[DFT-r2SCAN] amorphous Ga-Zn oxide (Ga:Zn = 1:2), O atom (of those within 4 Å) whose 1s level changes most at interstitial H (charge -1) (remark: such values missed their lab check; a learned potential made the glass; some sites include a lasting rearrangement of the glass; most sites probably have a lower form): unsigned ¹⁷O QCC (C_Q), avg. of 29 sites = 4.05 MHz, smallest absolute ¹⁷O quadrupole coupling constant C_Q among 29 sites = 1.36 MHz, ¹⁷O C_Q magnitude (max of 29 sites) = 6.37 MHz, 1σ width of the distribution of oxygen-17 quadrupolar coupling (C_Q) magnitudes over 29 sites = 1.54 MHz, mean magnitude of the ¹⁷O quadrupolar coupling constant C_Q over the 6 sites coordinated by 2 Ga and 1 Zn = 5.30 MHz, mean magnitude of the ¹⁷O quadrupolar coupling constant C_Q over the 8 sites coordinated by 1 Ga and 2 Zn = 5.28 MHz